DFT results

Q: What does PBEsol give for a Mn-on-Fe substitution (Mn(Fe)) in L12 Fe₃Pt [Pm3̄m] (dopant: Mn, 8.33%)?
A: The density of states within about 0.4 eV of the Fermi level is 1.245 states/eV per atom, the spin polarisation near the Fermi level is -23.32 %, the net spin moment of the cell is 32.32 μB and the largest spin moment on one atom is 2.910 μB.

Task: estimate the SevenNet-l3i5 (machine-learned potential) result for MgCd₂Zn₃O₆ [R3].
Answer: bulk modulus 110 GPa

Q: What does rSCAN give for SnMoS2Se2 [P3m1]?
A: The density of states within about 0.4 eV of the Fermi level is 0.169 states/eV per atom.

Q: What does PBE give for a P-on-O substitution (P(O)) (site 1 of 3) in GeSi₃O₈ [Cmmm] (substitution level 1/16)?
A: The net spin moment of the cell is 1 μB and the largest spin moment on one atom is 0.915 μB.

Task: estimate the LDA result for Sn₂SiGeO₈ [Immm].
Answer: mean distance from Ge to its 6 nearest neighbours 1.906 Å

Q: What does PBE give for a neutral native Cd interstitial (Cdᵢ) in Cd₂Zn₂S₃Se [P3m1] (pure-element reservoirs, 32-atom supercell) (remark: doubtful: it includes the strain energy of another functional's geometry)?
A: The formation energy is 2.71 eV.

Q: What does PBEsol give for PtFeCo5Ni [Immm]?
A: The magnetic moment is 1.48 μB/atom.

Q: What does r2SCAN give for the (0 1 0) surface plane of Ag₂S [Cmcm] (slab thickness = 3.5 Å)?
A: The surface energy is 0.21 J/m2.